[r2SCAN on HSE06 geometries] α-gallium mononitride, nearest-neighbor Ge_Ga–Mn_Ga pair, charge +1, spin 2, about C1 symmetry, nucleus: N with 1 Mn at 1.92 Å and 3 Ga at 1.97 Å, 1.92 Å from the atom with the most spin: CQ(¹⁴N) = 0.88 MHz, N↑ − N↓ in the atom's Voronoi cell = -0.057 electrons
[r2SCAN on HSE06 geometries] wurtzite aluminium nitride (No. 186), point defect Os_Al, charge +3, spin 1, about C3v symmetry, nucleus: N with 1 Os at 1.86 Å and 3 Al at 2.00 to 2.03 Å, 1.86 Å from the atom with the most spin, mean of 3 alike: CQ(¹⁴N) = 1.73 MHz, N↑ − N↓ in the atom's Voronoi cell = 0.149 electrons
[r2SCAN on HSE06 geometries] cubic boron nitride (BN) (No. 216), nearest-neighbor S_N–V_B pair, charge -1, spin 1/2, about C3v symmetry, nucleus: N with 4 B at 1.55 to 1.60 Å, 4.81 Å from the atom with the most spin, mean of 3 alike: CQ(¹⁴N) = -0.24 MHz, N↑ − N↓ in the atom's Voronoi cell = 0.014 electrons